First-principles data

We ran r²SCAN on Na2Sr(CO3)2 (R-3) and found that its density is 2.98 g/cm³, its energy above competing phases is 37 meV/atom and its cohesive energy is 5.40 eV/atom.
We ran r2SCAN+rVV10, averaged at 300 K on 2H-MoTe2 (P63/mmc) and found that its mean hole mass is 1.35 mₑ.